DFT results

Task: estimate the HSE06-D3(BJ)//r2SCAN+rVV10 result for the etch step (*Si)(*SiH)2SiBr + HBr(g) → (*Si)(*SiH)SiBr2 + *SiH2 (HBr breaking the Si-Si chain bond) on Si(110), with one H on each top Si atom (1.25 nm² cell) (remark: not checked against measurements).
Answer: ΔE_ads prior to reaction (< 0 when bound) -0.26 eV and product energy relative to the separated reactants 1.03 eV

Task: estimate the r2SCAN+rVV10//rev-vdW-DF2 result for the bond scission of adsorbed CH3C(CH)O that gives CH3CCH* and O* on iridium (100) (remark: the same calculation in rev-vdW-DF2 missed its lab check).
Answer: E_a from the adsorbed reactant 1.01 eV

Task: estimate the r2SCAN+rVV10 result for the band of the Mo-O stretch of OH bonded to Mo (one mode per cell) at the reacting site before the step O-MoCl3(OH)* + H2O → O-MoCl2(OH)2* + HCl (earlier: MoCl5 binds at O-H and loses Cl as HCl, then H2O replaces the grafted group's Cl with OH, releasing HCl) on α-cristobalite SiO2(101) with 4.9 single silanols per nm² (1.6 nm² cell).
Answer: mean bond distance of the stretching bonds 1.857 Å and Cartesian harmonic force constant k coupling the two atoms along their bond 21.1 eV/Å²

Task: estimate the HISS result for a Tc_Al center in sapphire (alumina) (N↑ − N↓ equivalent to 3 μB at q = +1 and 2 μB at q = 0) (remark: such values missed their lab check).
Answer: vertical emission energy for recombination of a conduction band electron with the defect in charge state +1 3.89 eV, vertical optical ionization energy, electron to the conduction band, initial charge state 0 6.14 eV, vertical emission energy for radiative hole capture at charge state 0 3.31 eV and Franck-Condon photoionization energy for hole release from charge +1 5.55 eV